TiSb2 (I4/mcm), dilute Cu solute by r2SCAN meta-GGA (remark: it replaces Ti) => enthalpy of solution at saturation 1.27 eV, misfit volume ΔV 1.6 Å³ per solute atom
LaMnCoGe2 (I-4m2), (001) surface, ending in La over Ge by r2SCAN meta-GGA => work function Φ 2.45 eV
orthorhombic TaZn2N3 (Cmc21), Al incorporated on the Zn sublattice, in equilibrium with the phases into which the crystal would decompose by r2SCAN with HSE06 band edges => defect formation energy ΔH_D,q (q = +1, E_F = E_V) -1.72 eV, defect formation energy ΔH_D,q (q = -1, E_F = E_V) 4.71 eV
K2Ag4S3 (C2/m), F on S's site, site 4i at 0.35 0 0.46 by HSE06 hybrid DFT (remark: further charges may be stable) => trap level E_t − E_v (+/-) 0.81 eV, trap depth E_c − E_t (+/-) 0.06 eV
B2 CdPr(111) slab, Cd-terminated, with Pr beneath by r2SCAN meta-GGA => work function Φ 3.60 eV
half-Heusler BiPdLa by r2SCAN+rVV10 with HSE06 band edges => p-type doping limit above the VBM -1.14 eV, n-type doping limit below the CBM -0.94 eV
rock-salt YSb (Fm-3m), (100) surface, ending in YSb over YSb by r2SCAN+rVV10 => scalar surface stress ½ Tr f (positive if tensile) 1.2 N/m
monoclinic C8H4F3N (P21/c), S incorporated on the F sublattice, site 4e at 0.2 0.61 0.25, in equilibrium with the phases into which the crystal would decompose by r2SCAN+rVV10 with HSE06 band edges => formation energy (E_F = E_g/2) 1.77 eV
alpha-MoO3 (Pnma), F on O's site, site 4c at 0.09 0.25 0.52 by HSE06 hybrid DFT (remark: further charges may be stable) => trap level E_t − E_v (+/0) 2.36 eV, trap depth E_c − E_t (+/0) 1.18 eV, trap level E_t − E_v (0/-) 3.14 eV, trap depth E_c − E_t (0/-) 0.41 eV
cubic perovskite CsCaF3 (Pm-3m), interstitial Cs, in the growth that favours it most by r2SCAN with HSE06 band edges (remark: further charges may be stable) => defect formation energy ΔH_D,q (q = +1, E_F = E_V) -2.83 eV, defect formation energy ΔH_D,q (q = -1, E_F = E_V) 15.11 eV
PKU-5 (Al4B6O15), N on O's site, site 9b at 0.15 0.12 0.86 by r2SCAN with HSE06 band edges (remark: further charges may be stable) => trap level E_t − E_v (0/-) 3.41 eV, trap depth E_c − E_t (0/-) 4.35 eV
hexagonal NiY2As2(10-10) slab (P63/mmc), terminated by As (out of Y2As), with 2 Y (out of Y2As) and Ni2As2 beneath by r2SCAN meta-GGA => work function Φ 3.84 eV
orthorhombic Ga2Ru(111) slab (Fddd), Ga-terminated, with Ga and Ru beneath, from the bulk band edges by r2SCAN meta-GGA => electron affinity 3.88 eV
Ti3Al0.5Ga0.5 (P63/mmc), substitutionally disordered alloy by r2SCAN meta-GGA => volume per atom 16.4 Å^3/atom
monoclinic Al7InN8 (Cm), Al vacancy, site 2a at 0.09 0 0.67 by r2SCAN with HSE06 band edges => number of unpaired electrons (q = -2) 1, number of unpaired electrons (q = -3) 0.00
monoclinic NbZr5C5(001) slab (C2/m), terminated by half a layer of Zr, with ZrC beneath by r2SCAN meta-GGA => work function Φ 2.80 eV